{"formula": "Ca2HgI4", "sg": "R-3m", "case": "neutral Ca vacancy, 28-atom cell", "xc": "HSE06", "theoretical energy gap between occupied and unoccupied states [eV]": 1.711}
{"formula": "NaSO2Br", "sg": "P2_1/m, no. 11", "case": "neutral S antisite on the Br site (S_Br), 30 atoms/cell", "xc": "DD-r2SCANH", "theoretical energy gap between occupied and unoccupied states [eV]": 3.114, "net spin magnetisation per cell [μB]": 1, "max. atomic spin moment ms [μB]": 0.204}
{"formula": "CsKSb3", "sg": "Fmmm", "case": "neutral Sb interstitial, 30-atom cell", "xc": "HSE06", "theoretical energy gap between occupied and unoccupied states [eV]": 0.000}
{"formula": "Y8S7", "sg": "I4/mmm, no. 139", "case": "neutral vacant S site (Va_S) (site 3 of 3), 30 atoms/cell", "xc": "HSE06", "theoretical energy gap between occupied and unoccupied states [eV]": 0.000}
{"formula": "BaSrGeO4", "sg": "P2_1/m, no. 11", "case": "La at the Ba position (La_Ba), 25% La doping", "xc": "PBEsol", "theoretical energy gap between occupied and unoccupied states [eV]": 0.000}
{"formula": "chalcopyrite silver indium telluride", "case": "Mo at the Ag position (Mo_Ag), 25% Mo doping", "xc": "HISS", "remark": "doubtful: the moment doesn't fit the electron count, so bands are partly filled on this k-mesh", "theoretical energy gap between occupied and unoccupied states [eV]": 0.000, "net spin magnetisation per cell [μB]": 1.75, "max. atomic spin moment ms [μB]": 1.438}
{"formula": "Sn5Ge6Si5", "sg": "P1, no. 1", "xc": "mBEEF", "theoretical energy gap between occupied and unoccupied states [eV]": 0.140}
{"formula": "HMnCl3", "sg": "P-1", "case": "neutral Cl vacancy (site 2 of 3), 30-atom cell", "xc": "HSE06", "remark": "not the ground state", "theoretical energy gap between occupied and unoccupied states [eV]": 1.977, "net spin magnetisation per cell [μB]": 29, "max. atomic spin moment ms [μB]": 4.582}
{"formula": "EuMg2H6", "sg": "P4/mmm, no. 123", "case": "Co at the Mg position (Co_Mg), on 1 of 8 sublattice sites", "xc": "r2SCAN", "theoretical energy gap between occupied and unoccupied states [eV]": 0.000}
{"formula": "AgRhF4", "sg": "P21/c", "case": "Pd substituting for Rh, 1 in 4", "xc": "r2SCAN", "theoretical energy gap between occupied and unoccupied states [eV]": 0.000, "theoretical maximum bandgap in the neighbourhood of the Fermi energy [eV]": 0.254}
{"formula": "Ruddlesden–Popper Sr3Ti2O7", "case": "Lu at the Sr position (Lu_Sr) (12-fold site), on 1 of 6 sublattice sites", "xc": "HSE06", "theoretical energy gap between occupied and unoccupied states [eV]": 0.000}
{"formula": "hafnium orthosilicate (HfSiO4)", "sg": "I4_1/amd, no. 141", "case": "vanadium at the Si position, on 1 of 8 sublattice sites", "xc": "DD-RSH-CAM", "theoretical energy gap between occupied and unoccupied states [eV]": 5.769, "net spin magnetisation per cell [μB]": 1, "max. atomic spin moment ms [μB]": 0.807}